Computed values

Q: What does HSE06 + transition-state theory with r²SCAN prefactors give for interstitial hydrogen in amorphous indium gallium zinc oxide (In:Ga:Zn = 1:1:4) (average over samples) (remark: a learned potential made the glass; the activation energy is too high, to judge by measurements)?
A: The log10 diffusion coefficient (cm²/s) of the defect with charge +1 at T = 100 °C is -16.3 and the log10 diffusion coefficient (cm²/s) of the defect with charge +1 at T = 200 °C is -13.1.

Task: estimate the HSE06 (relaxed in HSE06) + transition-state theory with r²SCAN prefactors result for interstitial H in amorphous In-Si-Zn oxide (In:Si:Zn = 3:1:2) (145-atom sample no. 5) (remark: a learned potential made the glass; the activation energy is too high, to judge by measurements on In-Ga-Zn oxides; the highest saddle's energy is only estimated).
Answer: log10 of the defect diffusion coefficient in cm²/s at 100 °C, with the Fermi level at the CBM and trapping at charge -1 -17.1, log10 of the defect diffusion coefficient in cm²/s at 200 °C, with the Fermi level at the CBM and trapping at charge -1 -13.8, log10 of the defect diffusion coefficient in cm²/s at 300 °C, with the Fermi level at the CBM and trapping at charge -1 -11.6 and log10 of the defect diffusion coefficient in cm²/s at 400 °C, with the Fermi level at the CBM and trapping at charge -1 -10.1

Q: What does DD-PBE0 + transition-state theory with r²SCAN prefactors give for oxygen vacancy in amorphous In–Ga–Zn–O (In:Ga:Zn = 3:1:2) (168-atom cell, configuration 6) (remark: a learned potential made the glass; not checked against measurements; corrected for the glass's own relaxation; a lower path may be missing)?
A: The log10 diffusion coefficient (cm²/s) of the defect with charge +2 at T = 100 °C is -21.1 and the log10 diffusion coefficient (cm²/s) of the defect with charge +2 at T = 200 °C is -16.8.

Task: estimate the HSE06 + transition-state theory with r²SCAN prefactors result for interstitial hydrogen in amorphous indium gallium zinc oxide (In:Ga:Zn = 2:1:1) (average over samples) (remark: a learned potential made the glass; the activation energy is too high, to judge by measurements).
Answer: log10 of the defect diffusion coefficient in cm²/s at 100 °C, with the Fermi level at the CBM and trapping at charge -1 -18.2

Q: What does r²SCAN + transition-state theory give for interstitial H in amorphous In-Sn oxide (In:Sn = 5:1) (155-atom sample no. 6) (remark: a learned potential made the glass; the activation energy is too high, to judge by measurements on In-Ga-Zn oxides)?
A: The log10 diffusion coefficient (cm²/s) of the defect with charge +1 at T = 100 °C is -16.4, the log10 diffusion coefficient (cm²/s) of the defect with charge +1 at T = 200 °C is -13.2, the log10 diffusion coefficient (cm²/s) of the defect with charge +1 at T = 300 °C is -11.1 and the log10 diffusion coefficient (cm²/s) of the defect with charge +1 at T = 400 °C is -9.6.

Q: What does DD-PBE0 + transition-state theory with r²SCAN prefactors give for interstitial H in amorphous In-W oxide (In:W = 5:1) (165-atom sample no. 2) (remark: a learned potential made the glass; the activation energy is too high, to judge by measurements on In-Ga-Zn oxides)?
A: The log10 of the defect diffusion coefficient in cm²/s at 100 °C, with the Fermi level at the CBM and trapping at charge -1 is -23.7, the log10 of the defect diffusion coefficient in cm²/s at 200 °C, with the Fermi level at the CBM and trapping at charge -1 is -18.9, the log10 of the defect diffusion coefficient in cm²/s at 300 °C, with the Fermi level at the CBM and trapping at charge -1 is -15.8 and the log10 of the defect diffusion coefficient in cm²/s at 400 °C, with the Fermi level at the CBM and trapping at charge -1 is -13.7.

Q: What does HSE06 (relaxed in HSE06) + transition-state theory with r²SCAN prefactors give for a-In-Ga-O (In:Ga = 1:1) containing an H_i defect (180-atom cell, configuration 5) (remark: a learned potential made the glass; the activation energy is too high, to judge by measurements)?
A: The log10 diffusion coefficient (cm²/s) of the defect with charge +1 at T = 100 °C is -17.9, the log10 diffusion coefficient (cm²/s) of the defect with charge +1 at T = 200 °C is -14.2, the log10 diffusion coefficient (cm²/s) of the defect with charge +1 at T = 300 °C is -11.8 and the log10 diffusion coefficient (cm²/s) of the defect with charge +1 at T = 400 °C is -10.2.

Task: estimate the DD-PBE0 + transition-state theory with r²SCAN prefactors result for H at an interstitial site in low-density amorphous InGaZnO4, ρ = 5.53 g cm⁻³ (168-atom cell, configuration 4) (remark: a learned potential made the glass; the activation energy is too high, to judge by measurements; corrected for the glass's own relaxation).
Answer: log10 of the defect diffusion coefficient in cm²/s at 100 °C, with the Fermi level at the CBM and trapping at charge -1 -24.3 and log10 of the defect diffusion coefficient in cm²/s at 200 °C, with the Fermi level at the CBM and trapping at charge -1 -19.2

Q: What does HISS + transition-state theory with r²SCAN prefactors give for interstitial H in amorphous Ga2O3 (mean over samples) (remark: a learned potential made the glass; the activation energy is too high, to judge by measurements)?
A: The log10 of the defect diffusion coefficient in cm²/s at 100 °C, with the Fermi level at the CBM and trapping at charge -1 is -29.1, the log10 of the defect diffusion coefficient in cm²/s at 200 °C, with the Fermi level at the CBM and trapping at charge -1 is -23.2, the log10 of the defect diffusion coefficient in cm²/s at 300 °C, with the Fermi level at the CBM and trapping at charge -1 is -19.4 and the log10 of the defect diffusion coefficient in cm²/s at 400 °C, with the Fermi level at the CBM and trapping at charge -1 is -16.7.

Q: What does r²SCAN + transition-state theory give for interstitial hydrogen in amorphous indium gallium magnesium oxide (In:Ga:Mg = 1:1:1) (average over samples) (remark: a learned potential made the glass; the activation energy is too high, to judge by measurements on In-Ga-Zn oxides)?
A: The log10 of the defect diffusion coefficient in cm²/s at 100 °C, with the Fermi level at the CBM and trapping at charge -1 is -19.4, the log10 of the defect diffusion coefficient in cm²/s at 200 °C, with the Fermi level at the CBM and trapping at charge -1 is -15.5, the log10 of the defect diffusion coefficient in cm²/s at 300 °C, with the Fermi level at the CBM and trapping at charge -1 is -13.1 and the log10 of the defect diffusion coefficient in cm²/s at 400 °C, with the Fermi level at the CBM and trapping at charge -1 is -11.3.

Q: What does HSE06 + transition-state theory with r²SCAN prefactors give for interstitial hydrogen in amorphous indium tungsten zinc oxide (In:W:Zn = 3:1:2) (155-atom cell, configuration 6) (remark: a learned potential made the glass; the activation energy is too high, to judge by measurements on In-Ga-Zn oxides)?
A: The log10 diffusion coefficient (cm²/s) of the defect with charge +1 at T = 100 °C is -17.0, the log10 diffusion coefficient (cm²/s) of the defect with charge +1 at T = 200 °C is -13.7, the log10 diffusion coefficient (cm²/s) of the defect with charge +1 at T = 300 °C is -11.5 and the log10 diffusion coefficient (cm²/s) of the defect with charge +1 at T = 400 °C is -10.1.

Q: What does HSE06 (relaxed in HSE06) + transition-state theory with r²SCAN prefactors give for vacant O site in amorphous Ga–Zn oxide (Ga:Zn = 5:1) (174-atom cell, configuration 4) (remark: a learned potential made the glass; not checked against measurements; corrected for the glass's own relaxation)?
A: The log10 diffusion coefficient (cm²/s) of the defect with charge +2 at T = 100 °C is -23.6, the log10 diffusion coefficient (cm²/s) of the defect with charge +2 at T = 200 °C is -19.0, the log10 diffusion coefficient (cm²/s) of the defect with charge +2 at T = 300 °C is -16.0 and the log10 diffusion coefficient (cm²/s) of the defect with charge +2 at T = 400 °C is -13.9.

Q: What does r²SCAN + transition-state theory give for a-In-W-O (In:W = 14:1) containing an H_i defect (156-atom cell, configuration 2) (remark: a learned potential made the glass; the activation energy is too high, to judge by measurements on In-Ga-Zn oxides)?
A: The log10 diffusion coefficient (cm²/s) of the defect with charge +1 at T = 100 °C is -14.6, the log10 diffusion coefficient (cm²/s) of the defect with charge +1 at T = 200 °C is -11.9, the log10 diffusion coefficient (cm²/s) of the defect with charge +1 at T = 300 °C is -10.1 and the log10 diffusion coefficient (cm²/s) of the defect with charge +1 at T = 400 °C is -8.8.

Q: What does HISS + transition-state theory with r²SCAN prefactors give for vacant O site in amorphous In–Zn oxide (In:Zn = 1:2) (156-atom cell, configuration 5) (remark: a learned potential made the glass; not checked against measurements; corrected for the glass's own relaxation)?
A: The log10 of the defect diffusion coefficient in cm²/s at 200 °C, with the Fermi level at the CBM and trapping at charge 0 is -18.4 and the log10 of the defect diffusion coefficient in cm²/s at 400 °C, with the Fermi level at the CBM and trapping at charge 0 is -12.8.

Task: estimate the DD-PBE0 + transition-state theory with r²SCAN prefactors result for oxygen vacancy in amorphous In–Ga–Zn–O (In:Ga:Zn = 3:2:1) (average over samples) (remark: a learned potential made the glass; not checked against measurements).
Answer: log10 diffusion coefficient (cm²/s) of the defect with charge +2 at T = 100 °C -20.1

Task: estimate the DD-PBE0 + transition-state theory with r²SCAN prefactors result for a-In-Ga-O (In:Ga = 1:2) containing an H_i defect (average over samples) (remark: a learned potential made the glass; the activation energy is too high, to judge by measurements).
Answer: log10 diffusion coefficient (cm²/s) of the defect with charge +1 at T = 100 °C -19.1, log10 diffusion coefficient (cm²/s) of the defect with charge +1 at T = 200 °C -15.4 and log10 diffusion coefficient (cm²/s) of the defect with charge +1 at T = 300 °C -12.9

Q: What does HISS + transition-state theory with r²SCAN prefactors give for an O vacancy in amorphous Ga-Zn oxide (Ga:Zn = 1:1) (162-atom sample no. 4) (remark: a learned potential made the glass; not checked against measurements; corrected for the glass's own relaxation)?
A: The log10 of the defect diffusion coefficient in cm²/s at 100 °C, with the Fermi level at the CBM and trapping at charge 0 is -39.8, the log10 of the defect diffusion coefficient in cm²/s at 200 °C, with the Fermi level at the CBM and trapping at charge 0 is -31.2, the log10 of the defect diffusion coefficient in cm²/s at 300 °C, with the Fermi level at the CBM and trapping at charge 0 is -25.6 and the log10 of the defect diffusion coefficient in cm²/s at 400 °C, with the Fermi level at the CBM and trapping at charge 0 is -21.6.